dielectric-dependent PBE0 predicts that amorphous Sc0.7Si0.3O1.41N0.16 on GaN (remark: a learned potential made the glass) has a calculated dielectric film band gap (E_g) of 5.893 eV. dielectric-dependent PBE0 gives 4H-SiC with an amorphous Ho₂Ti₂O₇ overlayer (remark: a learned potential made the glass; 4f levels left out) a calculated dielectric film band gap (E_g) of 5.207 eV. dielectric-dependent PBE0 predicts that GaN with an amorphous Y₂Zn₂O₅ overlayer (remark: a learned potential made the glass) has a calculated dielectric film band gap (E_g) of 4.536 eV. dielectric-dependent PBE0 gives 3C-SiC with an amorphous Hf₀.₈Ti₀.₂O₁.₄₅N₀.₃₆ overlayer (remark: a learned potential made the glass; this method failed its lab check) a calculated dielectric film band gap (E_g) of 4.472 eV. dielectric-dependent PBE0 predicts that amorphous Ca0.7Al0.3O1.15 on 4H-SiC (remark: a learned potential made the glass) has a calculated dielectric film band gap (E_g) of 5.695 eV. dielectric-dependent PBE0 gives 1L-MoSe₂ with an amorphous GeO₂ overlayer (remark: a learned potential made the glass; this method failed its lab check) a calculated dielectric film band gap (E_g) of 6.645 eV. dielectric-dependent PBE0 gives Si with an amorphous Al₀.₅B₀.₅O₀.₃₃N₀.₇₈ overlayer (remark: a learned potential made the glass; this method failed its lab check) a calculated dielectric film band gap (E_g) of 5.270 eV. dielectric-dependent PBE0 predicts that Si with an amorphous Sc₀.₇Ca₀.₃O₁.₃₅ overlayer (remark: a learned potential made the glass; this method failed its lab check) has a calculated dielectric film band gap (E_g) of 5.758 eV. dielectric-dependent PBE0 gives 1L-WSe₂ with an amorphous Be₂Y₂O₅ overlayer (remark: a learned potential made the glass; this method failed its lab check) a calculated dielectric film band gap (E_g) of 6.578 eV. dielectric-dependent PBE0 predicts that GaN with an amorphous Be₀.₉Zr₀.₁O₁.₁ overlayer (remark: a learned potential made the glass) has a calculated dielectric film band gap (E_g) of 7.608 eV. dielectric-dependent PBE0 predicts that amorphous Ga0.6Al0.4O1.5 on GaN (remark: a learned potential made the glass) has a calculated dielectric film band gap (E_g) of 5.383 eV. dielectric-dependent PBE0 gives amorphous Zr0.8Mg0.2O1.54N0.17 on GaN (remark: a learned potential made the glass) a calculated dielectric film band gap (E_g) of 5.017 eV. dielectric-dependent PBE0 predicts that GaN with an amorphous Ti₀.₆B₀.₄O₁.₈ overlayer (remark: a learned potential made the glass) has a calculated dielectric film band gap (E_g) of 5.638 eV. dielectric-dependent PBE0 predicts that GaN with an amorphous Ti₀.₈Zr₀.₂O₂ overlayer (remark: a learned potential made the glass) has a calculated dielectric film band gap (E_g) of 4.779 eV. dielectric-dependent PBE0 predicts that amorphous Al0.8Ti0.2O1.6 on monolayer MoSe2 (remark: a learned potential made the glass; this method failed its lab check) has a calculated dielectric film band gap (E_g) of 6.313 eV. dielectric-dependent PBE0 gives amorphous Nb0.8Mg0.2O1.89N0.21 on 4H-SiC (remark: a learned potential made the glass) a calculated dielectric film band gap (E_g) of 4.753 eV. dielectric-dependent PBE0 predicts that 4H-SiC with an amorphous Mg₀.₈In₀.₂O₁.₁ overlayer (remark: a learned potential made the glass) has a calculated dielectric film band gap (E_g) of 4.391 eV. dielectric-dependent PBE0 gives amorphous Al0.8Ca0.2O1.4 on GaN (remark: a learned potential made the glass) a calculated dielectric film band gap (E_g) of 6.987 eV. dielectric-dependent PBE0 gives GaN with an amorphous Al₀.₇Zr₀.₃O₁.₄₁N₀.₁₆ overlayer (remark: a learned potential made the glass) a calculated dielectric film band gap (E_g) of 6.016 eV. dielectric-dependent PBE0 predicts that Si with an amorphous Al₀.₅Hf₀.₅O₁.₂₇N₀.₃₂ overlayer (remark: a learned potential made the glass; this method failed its lab check) has a calculated dielectric film band gap (E_g) of 5.512 eV. dielectric-dependent PBE0 predicts that 4H-SiC with an amorphous Ca₀.₉Si₀.₁O₁.₁ overlayer (remark: a learned potential made the glass) has a calculated dielectric film band gap (E_g) of 5.271 eV. dielectric-dependent PBE0 gives amorphous P0.8Si0.2O2.4 on GaN (remark: a learned potential made the glass) a calculated dielectric film band gap (E_g) of 9.285 eV. dielectric-dependent PBE0 gives amorphous Ta0.7Er0.3O2.2 on 4H-SiC (remark: a learned potential made the glass; 4f levels left out) a calculated dielectric film band gap (E_g) of 5.594 eV. dielectric-dependent PBE0 gives 3C-SiC with an amorphous Zr₀.₉Hf₀.₁O₂ overlayer (remark: a learned potential made the glass; this method failed its lab check) a calculated dielectric film band gap (E_g) of 5.577 eV.